Compound	Symmetry	System	Theory	Nearest-neighbour Fe–Ge distance, charge state 0 [Å]	off-center displacement of Fe (charge state 0) [Å]	Nearest-neighbour Fe–Ge distance, charge state -1 [Å]	off-center displacement of Fe (charge state -1) [Å]	Nearest-neighbour Fe–Ge distance, charge state -2 [Å]	off-center displacement of Fe (charge state -2) [Å]
diamond-cubic Ge	Fd-3m	Fe on Ge's site	r2SCAN	2.39	0.08	2.35	0.05	2.28	0.01